Computed values

compound; system; functional; remark; result
bare W(110); "reaction C3H9Si* + H2O → C3H10OSi + H* at a full inhibitor layer of chlorotrimethylsilane (bound by SiMe3Cl → SiC3H9* + Cl*; 2.0 per nm²), 1.48 nm² cell"; r2SCAN+rVV10; "this method missed its lab check on layers' densities and losses; a higher saddle may lie on the way; includes a rearrangement of the surface"; barrier height measured from the adsorbed state 0.66 eV
clean Ru(0001); "reaction [C2H3O2]* + HfCl4 → Cl* + [C2H3O2]HfCl3* at a full inhibitor layer of acetic acid (bound by AcOH → C2H3O2* + ½ H2; 7.6 per nm²), less one molecule per cell,, cell footprint 1.57 nm²"; optB88-vdW//r2SCAN+rVV10; not checked against measurements; ΔEr for forming the adsorbed products from the non-interacting reactants -1.57 eV
diamond cubic silicon; substitutional In, q = -1, no scattering by free electrons or holes; PBEsol (partly with r2SCAN force constants) + T-matrix and Boltzmann transport; the same calculation in r2SCAN missed its lab check on dopants that give free carriers; "defect concentration giving ΔκL/κL,0 = −10% at 300 K 3.1e+18 cm^-3; defect concentration giving ΔκL/κL,0 = −50% at 300 K 8.3e+19 cm^-3"
low-density a-InGaZnO4 (ρ = 5.24 g/cm³); "O atom (bonded to 1 In and 2 Ga; 3.58 Å from the defect) at an O vacancy (charge 0; the missing O was bonded to 2 Ga and 1 Zn; nearest metals Ga at 1.7 Å, Ga at 1.8 Å, Zn at 1.9 Å, Zn at 2.9 Å and Zn at 3.6 Å)"; r2SCAN; "not checked against measurements; a learned potential made the glass; with the core hole its sign may differ"; "O 1s XPS binding energy shift (initial-state approximation) referenced to the mean of all O sites in the defect-free film 0.43 eV; initial-state oxygen 1s core-electron binding energy minus that of the same atom without the defect -0.05 eV"